formula & system & method & remark & electric quadrupole coupling constant C_Q of the O-17 nucleus [MHz] & quadrupolar asymmetry parameter η$_Q$ \\
\hline
amorphous InGaZnO$_4$ generated with a cooling rate of 3 K/ps & O atom (bonded to 3 In and 1 Ga; 3.26 Å from the defect) at interstitial H (charge +1; as a hydroxyl; nearest metals Zn at 2.3 Å, In at 2.7 Å, In at 2.7 Å, In at 2.8 Å and Zn at 3.0 Å) & r2SCAN & such values missed their lab check; a learned potential made the glass & -2.97 & 0.27 \\